Calculated properties

Within r2SCAN meta-GGA, paramontroseite VO₂ (-0.8% biaxial strain in the (010) plane) is found to have a net magnetization of 0.3 μ_B/atom.